{"formula": "uncovered W(110) vs. NH2/NH-terminated amorphous Si3N4 (4.3 and 4.3 per nm² respectively)", "case": "initial uptake of tetrakis(dimethylamido)molybdenum after the inhibitor (dimethylamino)trimethylsilane (100 Pa; a layer with a one-molecule gap in each cell wherever it stays), precursor at 10 Pa", "xc": "transition-state theory on r2SCAN+rVV10 (no better than guessing on published processes)", "remark": "this method missed its lab check on sticking probabilities; first steps on ideal surfaces, not a film's selectivity; one patch of a glass that a learned potential made; the reference surface relaxed to a lower form; the slab has a lower form; this approach missed its lab check on selectivity; uptake on W(110) may be too high", "orders of magnitude by which uptake on W(110) is faster than on Si3N4 at 150 °C": 5.5, "orders of magnitude by which uptake on W(110) is faster than on Si3N4 at 250 °C": 5.7, "orders of magnitude by which uptake on W(110) is faster than on Si3N4 at 350 °C": 5.9}